Formula & Space group & System & Theory & Magnetic moment per atom [μ_B/atom] \\
\hline
Mn2Rh3Sb & P-3m1 & +1.5% biaxial strain in the (0001) plane & r2SCAN meta-GGA & 1.7 \\